Computed values

Q: What does DFT-HSE06 give for Se5 Ta2 in Cmmm, no. 65?
A: The volume per atom is 28 Å³/atom.

Q: What does mBEEF give for Ag3 Pt1 in Pm-3m, no. 221 (biaxially strained by +1% in the (111) plane)?
A: The volume per atom is 17 Å³/atom.

Q: What does DFT-r2SCAN give for F3 Fr1 K2 in P-3m1, no. 164 (remark: without LO-TO splitting)?
A: The highest Γ-point phonon frequency is 271 1/cm.

Q: What does DFT-HSE06 give for Cu2 Ir1 Mg1 in P4/mmm, no. 123?
A: The calculated Eg is 0.0 eV.

Task: estimate the MS-PBEl result for PdAuAgCu in P4mm.
Answer: DOS near EF (about ±0.2 eV) 0.335 states/eV per atom and Fermi-surface average of vF 7.988 10⁵ m/s

Task: estimate the DFT-PBEsol result for PbZn3Te4 in P-43m.
Answer: frequency of the lowest Γ-point optical mode (negative values denote imaginary frequencies) 29.03 1/cm

Q: What does r²SCAN+D3(BJ) give for Mg2 P1 Sb3 Si2 in C2, no. 5?
A: The volume per atom is 27 Å³/atom.

Task: estimate the DFT-HSE06 result for Nb2 Ru1 in I4/mcm, no. 140.
Answer: calculated Eg 0.0 eV